Compound  Symmetry  Functional  Result
Zr3VPd12  P4/mmm  r2SCAN  closest Pd–Pd contact distance 2.77 Å; shortest V–Pd bond length 2.77 Å; shortest Zr–Pd bond length 2.78 Å
BaPuAu2Sn2  P-3m1  r2SCAN  shortest Au–Sn bond length 2.79 Å; shortest Pu–Au bond length 3.22 Å; shortest Ba–Sn bond length 3.69 Å
Co5 Nb3  No. 65  r2SCAN  shortest Nb–Co bond length 2.50 Å; closest Co–Co contact distance 2.55 Å
Al(OH)₂Br·2H₂O  No. 15  r²SCAN+rVV10  shortest O–H bond length 0.96 Å; shortest Al–O bond length 1.85 Å; shortest H–Br bond length 2.30 Å
Ba4 In1 Pd1  No. 11  r2SCAN  shortest Ba–Pd bond length 3.16 Å; shortest Ba–In bond length 3.41 Å
Au1 Nb2  No. 139  r2SCAN  closest Au–Au contact distance 2.81 Å; closest Nb–Nb contact distance 2.81 Å
Ag9Zn2Sn  P4/mmm  r2SCAN  closest Ag–Ag contact distance 2.83 Å; shortest Ag–Zn bond length 2.83 Å; shortest Ag–Sn bond length 2.94 Å
PuMgRuRh  F-43m  r2SCAN  shortest Mg–Ru bond length 2.82 Å; shortest Pu–Rh bond length 2.82 Å; shortest Pu–Ru bond length 2.82 Å
BaSnF4  P4/nmm  r²SCAN+rVV10  shortest Sn–F bond length 2.07 Å; shortest Ba–F bond length 2.61 Å
CrSb2Se4  C2/m  r²SCAN+rVV10  shortest Cr–Se bond length 2.54 Å; shortest Sb–Se bond length 2.63 Å
Hf4MnCu  P4/mmm  r2SCAN  shortest Hf–Cu bond length 2.83 Å; shortest Hf–Mn bond length 2.94 Å
Ag3 Ba1 La1  No. 63  r2SCAN  closest Ag–Ag contact distance 2.80 Å; shortest La–Ag bond length 3.25 Å; shortest Ba–Ag bond length 3.48 Å
PuCo2Si2  I4/mmm  r2SCAN  shortest Co–Si bond length 2.25 Å; shortest Pu–Si bond length 3.01 Å
Ti3Ta2Rh  Cmmm  r2SCAN  shortest Ti–Rh bond length 2.65 Å; shortest Ti–Ta bond length 2.72 Å
cubic NaTaO3  Pm-3m  r2SCAN  shortest Ta–O bond length 1.97 Å; shortest Na–O bond length 2.79 Å
Cl8 Hg1 Np1 Tl2  No. 10  r²SCAN+U  shortest Hg–Cl bond length 2.31 Å; shortest Np–Cl bond length 2.62 Å; shortest Tl–Cl bond length 3.09 Å
Ba2OsO5(OH)  Cm  r2SCAN  shortest O–H bond length 0.97 Å; shortest Os–O bond length 1.79 Å; shortest Ba–O bond length 2.67 Å
Cr1 Mg30 Mn1 O32  No. 123  r²SCAN+U  shortest Mg–O bond length 1.99 Å; shortest Cr–O bond length 2.10 Å; shortest Mn–O bond length 2.16 Å
Ir5 Rh1  No. 123  r2SCAN  closest Ir–Ir contact distance 2.70 Å; closest Rh–Rh contact distance 2.71 Å
Br6 Cd1 Li2 Sn1  No. 146  r²SCAN+rVV10  shortest Li–Br bond length 2.64 Å; shortest Cd–Br bond length 2.74 Å; shortest Sn–Br bond length 2.93 Å
Sc3Cu3Ge2Si  P-62m  r2SCAN  shortest Cu–Si bond length 2.49 Å; shortest Cu–Ge bond length 2.53 Å; shortest Sc–Ge bond length 2.75 Å
Al3 In2 Ir1 Sc3  No. 189  r2SCAN  shortest Ir–Al bond length 2.62 Å; shortest In–Al bond length 2.76 Å; shortest Sc–Ir bond length 2.76 Å
Al1 Ba1 Pr1 Se4  No. 11  r²SCAN+rVV10  shortest Al–Se bond length 2.35 Å; shortest Pr–Se bond length 2.99 Å; shortest Ba–Se bond length 3.18 Å
Ag3 In2 Sn1  No. 63  r2SCAN  closest Ag–Ag contact distance 2.82 Å; shortest Ag–In bond length 2.86 Å; shortest Ag–Sn bond length 2.89 Å